Within r²SCAN+rVV10, orthorhombic TlAlCl6 [No. 18] is found to have a magnetic moment of 0.00 μB/atom.

trigonal Mg3Be4Te7 [No. 156] was studied in r²SCAN, where its magnetic moment equals 0.00 μB/atom.

rhombohedral Y2Mn3Te3O18 [No. 167] was studied in r²SCAN+rVV10 (remark: the magnetic order is undecided), where its magnetic moment equals 0.00 μB/atom.

LiHf2ZrRu2Ir3Al2Si [P3m1] was studied in r²SCAN, where its magnetic moment equals 0.00 μB/atom.

Within r²SCAN, trigonal Ta4Si2C3 [No. 164] is found to have a magnetic moment of 0.00 μB/atom.

Within r²SCAN, Rb12Zn17SnS24 [C2] is found to have a magnetic moment of 0.00 μB/atom.

Within HSE, triclinic SnGeO2F4 [No. 2] is found to have a magnetic moment of 0.00 μB/atom.

Within r²SCAN, monoclinic SiSe2 [No. 14] is found to have a magnetic moment of 0.00 μB/atom.

Within r²SCAN, Sc6PtCu26Al3 [P-4m2] is found to have a magnetic moment of 0.00 μB/atom.

orthorhombic HoSc3Se [No. 63] was studied in r²SCAN (remark: 4f moments left out), where its magnetic moment equals 0.00 μB/atom.

rhombohedral NiZr(BO3)2 [No. 148] was studied in r²SCAN+U, where its magnetic moment equals 0.00 μB/atom.

Within r²SCAN+rVV10, tetragonal KPt2ZnGa2 [No. 129] is found to have a magnetic moment of 0.00 μB/atom.

FeGa3O6 [Ia-3] was studied in r²SCAN+U, where its magnetic moment equals 0.00 μB/atom.

triclinic Li2Al2VO5 [No. 2] was studied in r²SCAN, where its magnetic moment equals 0.00 μB/atom.

triclinic Bi2Mg8O11 [No. 2] was studied in HSE, where its magnetic moment equals 0.00 μB/atom.

Within r²SCAN, monoclinic Sr4In [No. 14] (remark: the magnetic order is undecided) is found to have a magnetic moment of 0.18 μB/atom.